Simulation summary

Task: estimate the rev-vdW-DF2//r2SCAN+rVV10 result for the reaction O-[C3H9Si]* + MoCl5 → O-MoCl4* + [C3H9Si]Cl at a full inhibitor layer of (dimethylamino)trimethylsilane (bound by SiMe3(NMe2) + H* → SiC3H9* + C2H7N; 2.7 per nm²), less one molecule per cell, on amorphous WO<sub>3</sub>, OH coverage 4.1 nm⁻² (native WOx model) (1.46 nm² periodic slab model) (remark: not checked against measurements; one patch of a glass that a learned potential made; other bonds change too).
Answer: reaction energy from the separated reactants to the separated products 0.76 eV

Task: estimate the HSE06 on r2SCAN geometries result for an O atom (neighbours Ga at 1.86 Å (which has 4 O), In at 2.07 Å (4 O), In at 2.08 Å (5 O); 1.92 Å from the defect) at an O vacancy (charge +1; the missing O was bonded to 4 In; nearest metals In at 2.2 Å, In at 2.3 Å, In at 2.3 Å, Ga at 3.3 Å and Ga at 3.6 Å) in indium gallium oxide (amorphous, 1 In per 2 Ga) (remark: not checked against measurements; a learned potential made the glass; it may ionize in a larger cell; this form is never the stable one in HSE06).
Answer: ¹⁷O isotropic hyperfine coupling constant -115 MHz, ¹⁷O HFC tensor principal value of least magnitude -107 MHz, ¹⁷O hyperfine coupling A<sub>yy</sub> (intermediate-magnitude principal value) -108 MHz and largest-magnitude principal value of the ¹⁷O hyperfine tensor -132 MHz

Task: estimate the r2SCAN+rVV10//rev-vdW-DF2 result for CH<sub>3</sub>CCC adsorbed on CoSi<sub>2</sub>(110) exposing both Co and Si atoms (remark: the same calculation in rev-vdW-DF2 missed its lab check).
Answer: ΔE<sub>form</sub> (ref. CH<sub>4</sub>(g) and H<sub>2</sub>(g)) 5.26 eV

Q: What does transition-state theory on PBE0-D3(BJ) give for the gas-phase reaction RuHI2 → RuI + HI (remark: not checked against measurements; the saddle lies below the separated products; spin-orbit coupling is treated only roughly)?
A: The lg(k∞/s⁻¹) at T = 200 °C is -7.5, the lg(k∞/s⁻¹) at T = 300 °C is -3.4 and the lg(k∞/s⁻¹) at T = 400 °C is -0.4.

Task: estimate the a collision-limit estimate on CCSD(T)//PBE0-D3(BJ) result for the gas-phase reaction SnCpCl3 → SnCl3 + Cp (remark: not checked against measurements).
Answer: log10 of the upper limit to the high-pressure-limit rate constant (s⁻¹) at 200 °C -5.6, log10 of the upper limit to the high-pressure-limit rate constant (s⁻¹) at 300 °C -1.1 and log10 of the upper limit to the high-pressure-limit rate constant (s⁻¹) at 400 °C 2.0

Q: What does ωB97X-D3(BJ) give for gaseous GaFI2 (name: fluorodiiodogallium)?
A: The distance between the gallium and fluorine atoms is 1.746 Å, the central atom–ligand distance d(Ga–I) is 2.428 Å, the angle F-Ga-I is 117 ° and the angle subtended at Ga by two I atoms is 125 °.

Q: What does HSE06 give for a Nb interstitial defect (Nb<sub>i</sub>) in diamond cubic Si (charge 0, spin 1/2, about C3v symmetry, nucleus: Si with 4 Si at 2.31 to 2.40 Å and 1 Nb at 2.52 Å, 2.52 Å from the atom with the most spin) (remark: sensitive to the k-mesh; rough, as it's sensitive to the k-mesh; the isotropic part lacks core polarization)?
A: The ²⁹Si principal hyperfine coupling constant (smallest in magnitude) is 27.1 MHz, the intermediate-magnitude principal value of the ²⁹Si hyperfine tensor is 31.2 MHz and the largest-magnitude principal value of the ²⁹Si hyperfine tensor is 31.2 MHz.

Q: What does HSE06 give for the C-N pair (C<sub>Al</sub>–N<sub>O</sub>) in alpha-Al<sub>2</sub>O<sub>3</sub> (charge +1, spin 1/2, about C1 symmetry, nucleus: O with 4 Al at 1.84 to 2.03 Å, 2.79 Å from the atom with the most spin) (remark: this charge is never the stable one)?
A: The isotropic ¹⁷O hyperfine constant A<sub>iso</sub> is -3.67 MHz, the anisotropic part b of the ¹⁷O hyperfine interaction (A∥ = a<sub>iso</sub> + 2b) is -3.84 MHz, the ¹⁷O quadrupole coupling constant is 2.60 MHz, the electric field gradient asymmetry parameter is 0.51, the atomic spin population (Voronoi partitioning) is 0.021 electrons and the N<sub>s</sub>↑ − N<sub>s</sub>↓ in the atom's PAW sphere is 0.001 electrons.

Q: What does r2SCAN ΔSCF give for the Ge-H pair (Ge<sub>Si</sub>–H<sub>i</sub>) in β-Si<sub>3</sub>N<sub>4</sub> (P6<sub>3</sub>/m) (charge -1, atom: N with 2 Si at 1.70 Å and 1 Ge at 2.03 Å, 1.8 Å from the defect) (remark: such values missed their lab check)?
A: The N 1s XPS chemical shift vs. the equivalent site in the defect-free crystal is -1.54 eV, the N 1s XPS chemical shift vs. the mean of all nitrogen sites in the defect-free crystal is -1.44 eV, the initial-state term of ΔE<sub>B</sub>(N 1s) (defective minus perfect crystal, same site) is -1.17 eV and the final-state relaxation contribution to the N 1s BE shift from the perfect-lattice value at the same site is -0.37 eV.

Task: estimate the scalar-relativistic r2SCAN result for the Cr + Ag system (two neutral atoms in free space) (lowest-energy spin-unrestricted solution found).
Answer: number of unpaired electrons (n<sub>α</sub> − n<sub>β</sub>) at r = 1.3 Å 5, number of unpaired electrons (n<sub>α</sub> − n<sub>β</sub>) at r = 1.4 Å 5, number of unpaired electrons (n<sub>α</sub> − n<sub>β</sub>) at r = 1.5 Å 5, number of unpaired electrons (n<sub>α</sub> − n<sub>β</sub>) at r = 1.6 Å 5, number of unpaired electrons (n<sub>α</sub> − n<sub>β</sub>) at r = 1.8 Å 5 and number of unpaired electrons (n<sub>α</sub> − n<sub>β</sub>) at r = 2 Å 5

Q: What does rev-vdW-DF2 give for substitutional Sb on one Si site 3.0 Å below the Si-terminated NiSi<sub>2</sub>(111) surface?
A: The h_Sb above the clean-surface top atomic plane is -2.92 Å, the shift of Sb from its lattice site is 0.12 Å, the shortest Sb–Ni distance is 2.48 Å, the shortest Sb–Si distance is 2.82 Å, the net Bader charge of Sb is 0.35 e and the largest atomic displacement in the host lattice is 0.29 Å.

Task: estimate the r2SCAN-D4/SMD//B3LYP-D4 result for the SiH(SiH<sub>3</sub>)F-SiH<sub>3</sub> + HO<sub>2</sub>⁻ reaction in water (Si–Si bond oxidation, silicon cluster model) (1 M etchant, +3 explicit H2O, multi-step oxidation) (remark: this method missed its lab check; rough, as its top isn't a saddle).
Answer: Gibbs free energy barrier at 25 °C (largest rise from the reactants or any preceding minimum, including off-path minima) 31.3 kJ mol⁻¹ and log10 of the pseudo-first-order Eyring rate constant per bond in s⁻¹ at 25 °C and 1 mol/L etchant 7.3

Q: What does LAK on r2SCAN geometries give for an O atom (neighbours Zn at 1.83 Å (which has 3 O), Zn at 1.86 Å (4 O), Zn at 1.91 Å (4 O); 2.89 Å from the defect) at an O vacancy (charge +2; the missing O was bonded to 1 In, 1 Ga and 1 Zn; nearest metals Zn at 2.2 Å, Ga at 3.0 Å, Zn at 3.4 Å, In at 3.4 Å and Zn at 3.4 Å) in low-density amorphous InGaZnO<sub>4</sub> (5.24 g/cm³) (remark: such values missed their lab check; a learned potential made the glass; the structure isn't a minimum in HSE06; includes a lasting rearrangement of the glass)?
A: The ¹⁷O quadrupolar coupling constant C_Q is 4.23 MHz and the quadrupolar asymmetry parameter η<sub>Q</sub> is 0.36.

Q: What does binary-encounter-Bethe (BEB) theory on Hartree-Fock orbitals with an ωB97M-V threshold give for gaseous Zr(NHMe)4 (name: tetrakis(methylamido)zirconium) (remark: not checked against measurements; Hartree-Fock's electronic state may differ from DFT's)?
A: The peak electron-impact TICS is 25.8 Å² and the electron energy at the ionization cross section maximum is 76 eV.

Task: estimate the r²SCAN result for an O atom (bonded to 4 In; to 3 In without the defect; 3.80 Å from the defect) at an O vacancy holding one H (charge -1; as H on metal; the missing O was bonded to 3 In and 1 Ga; nearest metals In at 1.7 Å, Ga at 2.2 Å, In at 2.2 Å, Ga at 2.5 Å and Ga at 3.5 Å) in amorphous In-Ga oxide (In:Ga = 2:1) (remark: not checked against measurements; a learned potential made the glass; metals trap two of the electrons, and in HSE06 such forms are almost never as stable as charge +1; without the cell's charged background, about 0.2 eV higher per unit of positive charge; with the core hole its sign may differ).
Answer: O 1s binding energy shift in the initial-state approximation, relative to the O mean in the pristine film -0.24 eV and O 1s BE shift (initial state only, same atom, defective minus pristine) 0.36 eV

Task: estimate the RPBE + harmonic transition-state theory on rescaled r2SCAN geometries and vibrations result for interstitial B (B<sub>i</sub>) diffusion in Ni<sub>3</sub>Si (Pm-3m) (p(B<sub>2</sub>H<sub>6</sub>) = p(H<sub>2</sub>) = 1 bar, assuming a dilute solution and no compound formation) (remark: not checked against measurements; beyond the dilute limit, so only a formal value).
Answer: log10 permeability in atoms/(m·s) at 400 °C 12.7 and log10 permeability in atoms/(m·s) at 800 °C 18.5